Simulation summary

Nb6WRh in I4/mmm | DFT-HSE06 | calculated E_g 0.00 eV
HfZrCN in P4mm, neutral Hf vacancy (next to 4 C and 2 N), 48-atom cell, from the pure elements | DFT-HSE06 (remark: doubtful: it includes the strain energy of another functional's geometry) | formation energy 6.19 eV
Ti2FeIr2PdZnGa in I212121 | DFT-r2SCAN | calculated E_g 0.00 eV
(100)-oriented BaSrMgAs2 surface in Cmc21, thickness t = 9.0 Å | DFT-HSE06 | E_vac − E_CBM 2.62 eV
(001)-oriented Co2Pd3Ni4 surface in C2/m, thickness t = 11.0 Å | DFT (LDA) (remark: doubtful: it includes the strain energy of another functional's geometry) | surface energy 2.71 J/m2
(010)-oriented CsPbAs surface in R3m, thickness t = 10.9 Å | SG4 (remark: doubtful: it includes the strain energy of another functional's geometry) | surface energy 0.33 J/m2
Co2PtNi3Al6 in P2/m | PET-OMat-S (machine-learned potential) | formation energy from the elements -0.67 eV atom⁻¹
(100)-oriented LaNi2BiAs surface in P4/nmm, thickness t = 8.8 Å | SevenNet-l3i5 (machine-learned potential) (remark: doubtful: the cells may differ in a second way, such as a distortion that only some of them made, so their differences needn't come from the stated change) | surface energy 0.65 J/m2
(010)-oriented V2Ti2O7 surface in P-1, thickness t = 15.0 Å | DFT-r2SCAN | largest local magnetic moment (spin contribution) 1.610 μ_B
BiGaO3 in Cm, neutral Bi vacancy, 30-atom cell, from the pure elements | r2SCAN+D3(BJ)-ATM | formation energy 6.38 eV
ScTlGeCl6 in P312 | DFT-PBEsol | bulk modulus 19 GPa
Ba5Al5Sn in P-6m2, Hg incorporated on the Al sublattice (Hg_Al) (4-fold site), on 1 of 20 sublattice sites | DFT-r2SCAN | a 6.123 Å | c-axis length 11.18 Å | average nearest-neighbor distance at the 4-coordinate dopant site 2.724 Å | change in average atomic volume 1.103 %
Ni2CuIn in I-4m2, (100) surface, 9.3 Å film | PET-OMat-S (machine-learned potential) | surface energy 1.48 J/m2
Ti3AlC2 in P63/mmc, Sb substituting for Ti (3-fold site), 1 in 24 | optPBE-vdW (remark: doubtful: it includes the strain energy of another functional's geometry) | substitution energy 4.65 eV
(001)-oriented InGa2AlO6 surface in C2/c, thickness t = 10.4 Å | DFT-HSE06 | surface energy 1.38 J/m2
YLuO3 in R-3 | MACE-MPA-0 (machine-learned potential) | single-crystal elastic constant C44 72.55 GPa | Poisson's ratio (Voigt–Reuss–Hill average) 0.296 | polycrystalline longitudinal sound velocity 5.727 km s⁻¹ | transverse sound velocity v_t of the polycrystalline aggregate 3.083 km s⁻¹ | θ_D from elastic constants 422.6 K
CsV5Se8 in C2/m | DFT-HSE06 | largest local magnetic moment (spin contribution) 2.035 μ_B
MgMoO4 in Cmcm, neutral Mg vacancy defect (v_Mg), 36 atoms per supercell, pure elements as reference | BEEF-vdW (remark: doubtful: it includes the strain energy of another functional's geometry) | formation energy 9.72 eV
(100)-oriented BaPd2Ag4 surface in I4/mmm, thickness t = 10.5 Å | SG4 | workfunction 3.43 eV
(010)-oriented BaYCuSe3 surface in P21/m, thickness t = 4.1 Å | vdW-DF-C09 | VBM depth below vacuum 4.71 eV
Ba2Zn2O2SeTe in P3m1 | SevenNet-l3i5 (machine-learned potential) | formation energy from the elements -1.67 eV atom⁻¹
Sr6AuN in C2/m, neutral Sr interstitial, 32-atom cell, from the pure elements | rev-vdW-DF2 (remark: doubtful: it includes the strain energy of another functional's geometry) | formation energy 1.28 eV
Ca2Rh4InSb3 in C222, Bi substituting for Sb (4-fold site), 1 in 9 | r2SCAN+SOC (remark: doubtful: it includes the strain energy of another functional's geometry) | substitution energy 0.96 eV
Na2YInSe4 in P2/m | DFT-r2SCAN | calculated E_g 1.16 eV
Mn3Co2Pt3Ni4 in P4mm, Ag incorporated on the Ni sublattice (Ag_Ni) (next to 4 Mn, 4 Ni and 4 Pt), dopant: Ag, 12.5% | DFT-r2SCAN | near-Fermi-level density of states (DOS, window half-width ≈ 0.4 eV) 0.612 states/eV per atom | spin polarization near E_F -39.45 % | net μ_spin per cell 36.58 μ_B | largest local magnetic moment (spin contribution) 3.967 μ_B
(100)-oriented HfZrN2O surface in I4mm, thickness t = 4.0 Å | DFT-HSE06 | calculated minimum vertical band gap 4.418 eV
(100)-oriented Mg2YAu2 surface in I4/mmm, thickness t = 4.0 Å | WC | workfunction 3.31 eV
(010)-oriented Rb2CuTaSe4 surface in Fddd, thickness t = 10.4 Å | PET-OMat-S+D3(BJ) (machine-learned potential) | surface energy 0.38 J/m2
InGaNAs in Pmm2, neutral In vacancy defect (v_In), 32-atom supercell | DFT-r2SCAN | near-Fermi-level density of states (DOS, window half-width ≈ 0.4 eV) 0.101 states/eV per atom
Al2AsSb in Cm | DFT-PBEsol | near-Fermi-level density of states (DOS, window half-width ≈ 0.4 eV) 0.324 states/eV per atom
(010)-oriented MnPt6Zn5 surface in Cmmm, thickness t = 18.1 Å | DFT-r2SCAN (remark: not the ground state) | workfunction 4.70 eV
(100)-oriented Mn3Al2B2 surface in Cmmm, thickness t = 7.1 Å | DFT-r2SCAN | surface energy 2.29 J/m2